First-principles data

DFT-r2SCAN run on norbergite (Mg3SiO4F2) finished: modulus of elasticity in shear = 73 GPa, Young modulus = 183 GPa
DFT-r2SCAN run on Ni2PtAl3 in P4/mmm finished: modulus of elasticity in shear = 59 GPa, Young modulus = 160 GPa
r2SCAN+U run on YMn7O12 in Im-3 finished: modulus of elasticity in shear = 65 GPa, Young modulus = 176 GPa
DFT-r2SCAN run on V3Al2C in P4132, No. 213 finished: modulus of elasticity in shear = 131 GPa, Young modulus = 322 GPa